Calculated properties

| formula | space group | method | result |
|---|---|---|---|
| CrAs2 | P-6m2 | LDA | shear modulus (Hill average) 57.26 GPa; Young's modulus (Hill average) 147.9 GPa; elastic constant C11 157.2 GPa; elastic constant C12 81.80 GPa; elastic constant C13 72.95 GPa; elastic constant C33 347.1 GPa |
| CeBr3 (cerous bromide) | Cmcm | r2SCAN+D3(BJ) | magnetic moment 0.25 μB/atom |